Formula & Symmetry & Functional & Remark & Result \\
\hline
NaLaZr$_2$O$_6$ & P4/mmm & HSE06+D3(BJ)-ATM & - & calculated electronic band gap 4.61 eV \\
MnZnSb$_2$O$_7$ & C2 & SevenNet-0 (machine-learned potential) & doubtful: the cell is unstable against strain in DFT & G$_H$ 23.62 GPa; VRH Young's modulus 63.54 GPa; Voigt-Reuss-Hill Poisson ratio ν$_{VRH}$ 0.345; v$_L$ (polycrystal) 4.565 km s⁻¹; polycrystalline shear wave velocity 2.220 km s⁻¹; elastic Debye temperature θ$_D$ 301.2 K \\
GeTeO$_4$ & Cmmm & DFT (PBE) & - & conduction-band effective mass 0.86 m0 \\
ordered AlSb$_{0.75}$As$_{0.25}$ & P$\bar{4}$3m & DFT (PBE) & - & calculated minimum direct energy gap 0.867 eV \\